{"formula": "CrF3", "sg": "C2/m", "xc": "r2SCAN+U+rVV10", "intralayer electron effective mass [mₑ]": 3.6, "DOS effective mass md* of the conduction band [mₑ]": 4.5, "conduction-band effective DOS at 300 K [cm⁻³]": 2.4e+20, "separation between the lowest conduction band and the next one of the same spin [eV]": 0.08, "energy distance to the bottom of the conduction band of opposite spin [eV]": 0.92, "hole effective mass mh* [mₑ]": 13}
{"formula": "Lu(HSeO3)(SeO3)·2H2O", "sg": "P212121", "xc": "r2SCAN+rVV10", "intralayer electron effective mass [mₑ]": 6.0, "DOS effective mass md* of the conduction band [mₑ]": 12, "conduction-band effective DOS at 300 K [cm⁻³]": 1e+21, "energy separation between the two lowest conduction bands [eV]": 0.00, "hole effective mass mh* [mₑ]": 6.0, "effective hole mass in the layer plane [mₑ]": 4.2}
{"formula": "gold(II) sulfate (AuSO4)", "sg": "P-1", "xc": "r2SCAN+rVV10", "intralayer electron effective mass [mₑ]": 5.5, "DOS effective mass md* of the conduction band [mₑ]": 17, "conduction-band effective DOS at 300 K [cm⁻³]": 1.7e+21, "energy separation between the two lowest conduction bands [eV]": 2.71, "hole effective mass mh* [mₑ]": 2.9, "effective hole mass in the layer plane [mₑ]": 3.0}
{"formula": "Cd5MgCl12", "sg": "C2/m", "xc": "r2SCAN+rVV10", "intralayer electron effective mass [mₑ]": 0.38, "DOS effective mass md* of the conduction band [mₑ]": 0.40, "conduction-band effective DOS at 300 K [cm⁻³]": 6.3e+18, "energy separation between the two lowest conduction bands [eV]": 0.77, "hole effective mass mh* [mₑ]": 7.5, "effective hole mass in the layer plane [mₑ]": 8.4}